{"formula": "ZrSnO4", "sg": "I-4m2, tetragonal", "xc": "DFT (r2SCAN)", "ordinary index of refraction no (E ⊥ c)": 1.982, "n (E ∥ c)": 1.992}
{"formula": "ZnIn2Se4", "sg": "P-42m", "xc": "DFT (r2SCAN)", "ordinary index of refraction no (E ⊥ c)": 2.628, "n (E ∥ c)": 2.623}
{"formula": "SrIn2As2O7", "sg": "R32, rhombohedral", "xc": "DFT (r2SCAN)", "ordinary index of refraction no (E ⊥ c)": 1.798, "n (E ∥ c)": 1.700}
{"formula": "LaY3(BO3)4", "sg": "R32, rhombohedral", "xc": "DFT (r2SCAN)", "ordinary index of refraction no (E ⊥ c)": 1.810, "n (E ∥ c)": 1.730}